DFT results

1. Mg4Zr15O34 (P-1): r2SCAN D_calc 5.43 g/cm^3, signed distance to the hull of all other phases (positive above) 68 meV/atom, cohesive energy (E_coh) 7.11 eV atom⁻¹
2. PtB5P7O26 (P2): r2SCAN D_calc 3.31 g/cm^3, signed distance to the hull of all other phases (positive above) 51 meV/atom, cohesive energy (E_coh) 5.72 eV atom⁻¹
3. polonium trioxide (R-3c): r2SCAN D_calc 7.87 g/cm^3, cohesive energy (E_coh) 3.14 eV atom⁻¹
4. WMoSe2S2 (P-6m2): r²SCAN+rVV10 D_calc 7.18 g/cm^3, signed distance to the hull of all other phases (positive above) 14 meV/atom, cohesive energy (E_coh) 5.13 eV atom⁻¹
5. HfTaCN (R3m): r2SCAN D_calc 14.01 g/cm^3, cohesive energy (E_coh) 7.93 eV atom⁻¹, total DOS at the Fermi energy 0.285 per eV per atom
6. Mg3ZnO4 (Pm-3m): r²SCAN+rVV10 D_calc 4.49 g/cm^3, signed distance to the hull of all other phases (positive above) 17 meV/atom, cohesive energy (E_coh) 4.98 eV atom⁻¹
7. ScZrN2 (P6_3/mmc): PBEsol D_calc 5.95 g/cm^3, signed distance to the hull of all other phases (positive above) 26 meV/atom, total DOS at the Fermi energy 0.20 per eV per atom
8. τ-boride Ti3Ni20B6: r2SCAN D_calc 8.09 g/cm^3, signed distance to the hull of all other phases (positive above) -20 meV/atom, cohesive energy (E_coh) 5.40 eV atom⁻¹, total DOS at the Fermi energy 0.72 per eV per atom
9. MgCu2Sn (Fm-3m): r2SCAN D_calc 7.06 g/cm^3, signed distance to the hull of all other phases (positive above) 144 meV/atom, cohesive energy (E_coh) 3.20 eV atom⁻¹, total DOS at the Fermi energy 0.23 per eV per atom
10. YAM (P2_1/c): r2SCAN D_calc 4.51 g/cm^3, signed distance to the hull of all other phases (positive above) 19 meV/atom, cohesive energy (E_coh) 6.97 eV atom⁻¹ [observed: density = 4.497 g/cm³ (ceramic, 99.5% dense, spark plasma sintered at 1800 C, Archimedes)]
11. ZrNb3O (P4/nmm): r2SCAN D_calc 8.13 g/cm^3, signed distance to the hull of all other phases (positive above) 82 meV/atom, cohesive energy (E_coh) 6.65 eV atom⁻¹, total DOS at the Fermi energy 0.90 per eV per atom
12. AlZr6N8 (Fm-3m): r2SCAN D_calc 6.24 g/cm^3, signed distance to the hull of all other phases (positive above) 62 meV/atom, cohesive energy (E_coh) 6.85 eV atom⁻¹, total DOS at the Fermi energy 0.13 per eV per atom
13. vanadium aluminum carbide MAX phase (P6_3/mmc): r2SCAN D_calc 4.95 g/cm^3, signed distance to the hull of all other phases (positive above) -43 meV/atom, cohesive energy (E_coh) 5.73 eV atom⁻¹, total DOS at the Fermi energy 0.59 per eV per atom [observed: density = 4.8 g/cm³ (211 MAX phase)]
14. Sr3IrO6 (P21/c): r2SCAN D_calc 6.23 g/cm^3, signed distance to the hull of all other phases (positive above) 14 meV/atom, cohesive energy (E_coh) 5.25 eV atom⁻¹
15. Sc4Hf2Tc3Al3 (P-3m1): r2SCAN D_calc 6.97 g/cm^3, signed distance to the hull of all other phases (positive above) 18 meV/atom, cohesive energy (E_coh) 5.35 eV atom⁻¹, total DOS at the Fermi energy 0.67 per eV per atom
16. GeSiTe3 (R3m): r²SCAN+D4 D_calc 5.81 g/cm^3, signed distance to the hull of all other phases (positive above) 86 meV/atom, total DOS at the Fermi energy 0.28 per eV per atom
17. Zn2AsI (Pna2_1): r²SCAN+rVV10 D_calc 5.15 g/cm^3, signed distance to the hull of all other phases (positive above) 4 meV/atom, cohesive energy (E_coh) 2.35 eV atom⁻¹
18. SrMn(CO3)2 (P-1): r²SCAN+U D_calc 3.63 g/cm^3, signed distance to the hull of all other phases (positive above) 18 meV/atom
19. Ca4In2N (I4_1/amd): PBEsol D_calc 3.97 g/cm^3, total DOS at the Fermi energy 0.33 per eV per atom [observed: Ca4In2N (tetragonal): density = 3.82 g/cm³ (X-ray density from lattice parameters)]
20. sodium aurate (C2/m): r2SCAN D_calc 7.84 g/cm^3, signed distance to the hull of all other phases (positive above) 9 meV/atom, cohesive energy (E_coh) 3.44 eV atom⁻¹
21. HgWAsPSe2 (P3m1): r²SCAN+rVV10 D_calc 7.98 g/cm^3, cohesive energy (E_coh) 3.79 eV atom⁻¹
22. In2Sb2Te5 (R-3m): r²SCAN+rVV10 D_calc 5.98 g/cm^3, signed distance to the hull of all other phases (positive above) 16 meV/atom, cohesive energy (E_coh) 2.87 eV atom⁻¹
23. CoSc3O6 (R-3): r²SCAN+rVV10 D_calc 4.42 g/cm^3, signed distance to the hull of all other phases (positive above) 23 meV/atom, cohesive energy (E_coh) 6.73 eV atom⁻¹
24. scandium tantalate (P2_1/c): r2SCAN D_calc 6.76 g/cm^3, cohesive energy (E_coh) 7.35 eV atom⁻¹
25. Cs2SrSiS4 (P2_1/c): r2SCAN D_calc 3.52 g/cm^3, signed distance to the hull of all other phases (positive above) 0 meV/atom, cohesive energy (E_coh) 4.08 eV atom⁻¹
26. CdScInO4 (Pnma): r2SCAN D_calc 6.57 g/cm^3, signed distance to the hull of all other phases (positive above) 76 meV/atom, cohesive energy (E_coh) 5.02 eV atom⁻¹
27. Li16Cu3Ag4AuSb8 (P-4m2): r²SCAN+rVV10 D_calc 5.87 g/cm^3, signed distance to the hull of all other phases (positive above) 20 meV/atom, cohesive energy (E_coh) 2.90 eV atom⁻¹
28. WIr2B6 (Cmcm): r2SCAN D_calc 12.63 g/cm^3, signed distance to the hull of all other phases (positive above) 28 meV/atom, cohesive energy (E_coh) 6.83 eV atom⁻¹, total DOS at the Fermi energy 0.20 per eV per atom
29. YB6 (Pm-3m): r2SCAN D_calc 3.73 g/cm^3, signed distance to the hull of all other phases (positive above) 13 meV/atom, cohesive energy (E_coh) 6.36 eV atom⁻¹, total DOS at the Fermi energy 0.11 per eV per atom [observed: density = 3.72 g/cm³ (cubic, theoretical density)]
30. Ba3Ti3H2O7 (P4/mmm): r2SCAN D_calc 5.73 g/cm^3, signed distance to the hull of all other phases (positive above) -7 meV/atom, cohesive energy (E_coh) 5.77 eV atom⁻¹, total DOS at the Fermi energy 0.14 per eV per atom
31. Mg5Hf7Zr2N14 (C2/m): r2SCAN D_calc 9.16 g/cm^3, signed distance to the hull of all other phases (positive above) 31 meV/atom, cohesive energy (E_coh) 6.43 eV atom⁻¹, total DOS at the Fermi energy 0.18 per eV per atom
32. PbBiSe3 (Cm), nonmagnetic calculation: r²SCAN+rVV10 D_calc 7.63 g/cm^3, cohesive energy (E_coh) 3.14 eV atom⁻¹, total DOS at the Fermi energy 0.339 per eV per atom